We ran r²SCAN+rVV10 on B2 PrMg (110) on rhombohedral BaTiO3 (11-20) (remark: this method failed a lab check: work of separation) and found that its work of separation is 2.39 J/m^2. We ran r²SCAN+rVV10 on cubic YNiBi (100) on cubic SrTe (100) and found that its work of separation is 1.31 J/m^2, its minimum atom–atom distance between film and substrate is 2.79 Å and its interfacial dipole shift is 1.14 eV. We ran HSE06+SOC on the Al0.5Ga0.5As0.8125Sb0.1875–GaAs heterointerface, (001) orientation, at the in-plane lattice constant of GaAs and found that its conduction band offset ΔEc (positive if lower in Al0.5Ga0.5As0.8125Sb0.1875) is -0.284 eV, its valence band offset ΔEv (positive if lower in GaAs) is 0.029 eV, its calculated energy gap of Al0.5Ga0.5As0.8125Sb0.1875 is 1.559 eV and its calculated energy gap of GaAs is 1.304 eV. We ran r²SCAN+rVV10 on rhombohedral Bi2Te2Se (0001) on tetragonal CsAgO (110) and found that its work of separation is 0.30 J/m^2, its minimum atom–atom distance between film and substrate is 3.61 Å and its interfacial dipole shift is 1.58 eV. We ran r²SCAN+rVV10 on tetragonal InGaAs2 (001) [zincblende (100)] on tetragonal RbN3 (112) and found that its work of separation is 0.47 J/m^2, its minimum atom–atom distance between film and substrate is 2.17 Å and its interfacial dipole shift is 2.07 eV. When the wurtzite-type GaN (11−20)/Sb (0001) interface is calculated with r²SCAN+rVV10 with HSE06 band edges, the n-SBH is 1.45 eV. We ran a dielectric-dependent hybrid+SOC on the β-Al0.75In0.5Ga0.75O3–β-Ga1.75In0.25O3 heterointerface, (−201) orientation, at the in-plane lattice constant of β-Al0.75In0.5Ga0.75O3 (remark: this method failed a lab check: barrier for holes) and found that its valence band offset ΔEv (positive if lower in β-Ga1.75In0.25O3) is 0.112 eV. When Pd3B on a GaSb (001) substrate is calculated with DFT-r2SCAN, the areal energy density of the interface is 0.07 J/m^2. We ran r²SCAN+rVV10 with HSE06 band edges on α-Ti2Se (010) on a tetragonal Ba2ZnN2 (101) substrate (remark: this method failed a lab check: a barrier's change between two metals on one substrate) and found that its n-SBH is -0.04 eV and its p-SBH is 1.22 eV. When the wurtzite-type ZnO (10−10)/Ca (111) interface is calculated with r²SCAN+rVV10 (remark: this method failed its lab check), the work of separation is 1.86 J/m^2, the interfacial work of adhesion (bounded above by 2γ of the metal) is 1.12 J/m^2 and the contact angle (CA) is 0 °. We ran r²SCAN+rVV10 on cubic ScAl3 (111) on hexagonal WS2 (0001) and found that its minimum atom–atom distance between film and substrate is 2.64 Å and its interfacial dipole shift is 0.14 eV. We ran a dielectric-dependent hybrid+SOC on the BiScO3–SrHfO3 heterointerface, (001) orientation, at the in-plane lattice constant of LaScO3 (remark: this method failed a lab check: barrier for electrons) and found that its conduction band offset ΔEc (positive if lower in BiScO3) is 1.759 eV. When Na(110) on HfO2(−111) (baddeleyite structure) is calculated with r²SCAN+rVV10 (remark: this method failed a lab check: a work of adhesion's change between two substrates), the work of separation is 0.56 J/m^2, the interfacial work of adhesion (bounded above by 2γ of the metal) is 0.53 J/m^2 and the contact angle (CA) is 0 °. When monolayer h-BN on IrO2(110) is calculated with r²SCAN+rVV10 with HSE06 band edges, the n-SBH is 4.186 eV and the p-SBH is 1.435 eV. When Ir2Si on 3C-SiC(001) is calculated with r²SCAN with HSE06 band edges (remark: this method failed its lab check), the n-SBH is 0.70 eV and the p-SBH is 1.52 eV. When CaSi on Si(001), with segregated Ge is calculated with DFT-r2SCAN, the areal energy density of the interface is 0.53 J/m^2. When orthorhombic Ag3Sn (100) on zircon-type YVO4 (110) is calculated with r²SCAN+rVV10 (remark: this method failed a lab check: work of separation), the work of separation is 0.50 J/m^2. We ran DFT-r2SCAN on a-In0.7Lu0.3O0.91N0.39 on top of GaN (remark: a learned potential made the glass) and found that its mass density of the insulator is 7.467 g cm⁻³ and its insulator's high-frequency relative permittivity ε∞ is 5.345. When Ni alloyed with Na (T = 700 K) is calculated with DFT-r2SCAN, the GB segregation free energy is -0.897 eV, the segregation energy at the most favourable site is -1.015 eV and the solute relaxation volume is 5.850 Å3. We ran r²SCAN with hybrid band edges on a-Si0.9Ti0.1O1.22N0.52 on top of 4H-SiC (remark: a learned potential made the glass) and found that its hole tunneling barrier is 1.331 eV. We ran r²SCAN+rVV10 on cubic PbSe (110) on tetragonal ZrO2 (100) and found that its work of separation is 0.80 J/m^2, its minimum atom–atom distance between film and substrate is 2.31 Å and its interfacial dipole shift is 0.65 eV. When largely disordered NiSr on amorphous HfSiO4 with 7 O/nm² between them is calculated with DFT-r2SCAN (remark: a learned potential made the glass; this method failed its lab check), the EWF is 3.616 eV. We ran r²SCAN+rVV10 on hexagonal BaAg5 (10-10) on rhombohedral GeSb2Te4 (0001) (remark: this method failed a lab check: work of separation) and found that its work of separation is 1.09 J/m^2. We ran DFT-r2SCAN on ErPt2 on a GaN (000-1) substrate and found that its areal energy density of the interface is 1.31 J/m^2. When C2/m TiO(20-1) on Pm-3m CsPbBr3(100) is calculated with r²SCAN+rVV10 with HSE06 band edges (remark: this method failed a lab check: a barrier's change between two metals on one substrate), the p-SBH is 0.74 eV. We ran r²SCAN with HSE06 band edges on Rh3Te2 on an AlN (0001) substrate (remark: this method failed its lab check) and found that its n-SBH is 2.28 eV and its p-SBH is 3.33 eV. We ran DFT-r2SCAN on Nb3Au on a 3C-SiC (001) substrate and found that its areal energy density of the interface is 1.74 J/m^2. We ran r²SCAN+rVV10 on P63/mmc Sc2O2S(0001) on R-3m AgScO2(0001) and found that its work of separation is 0.99 J/m^2, its minimum atom–atom distance between film and substrate is 2.03 Å and its interfacial dipole shift is -0.52 eV. We ran HSE06+SOC on the GaSb0.25As0.75–Ga0.1875In0.8125As heterointerface, (001) orientation, at the in-plane lattice constant of InP and found that its conduction band offset ΔEc (positive if lower in GaSb0.25As0.75) is -0.385 eV, its valence band offset ΔEv (positive if lower in Ga0.1875In0.8125As) is 0.206 eV, its calculated energy gap of GaSb0.25As0.75 is 0.600 eV and its calculated energy gap of Ga0.1875In0.8125As is 0.421 eV. When MoTl on amorphous Al2O3 is calculated with DFT-r2SCAN (remark: a learned potential made the glass), the vacuum work function of the electrode cleaved from the insulator is 3.714 eV and the work per unit area to separate the interface without relaxation is 0.443 J/m^2. We ran r²SCAN+rVV10 with HSE06 band edges on Fm-3m HfB12(110) on Cmc21 Rb2S3(100) (remark: this method failed a lab check: a barrier's change between two metals on one substrate) and found that its n-SBH is 1.98 eV and its p-SBH is 0.42 eV. When Pt in place of Sc at the interface of Sc3Si5(11-20) on Si(001) (1.12×10¹⁴ per cm²) is calculated with DFT-r2SCAN (remark: another sort of site lies lower; an idealized interface; this method failed its lab check), the Schottky barrier height for electrons, φBn is 0.13 eV and the ΦBp is 0.64 eV.